Simulation summary

* interstitial H near the interface of SiO2 on relaxed Si0.75Ge0.25(001), Si0.75Ge0.25, 0.2 Å from interface 1, bonding to Si: 2 at charge +1, 1 at charge -1: TASK (remark: one site in one model; a metastable level in HSE06; the same calculation in HSE06 missed its lab check) transition level above valence band of Si0.75Ge0.25 (+1/0) 0.72 eV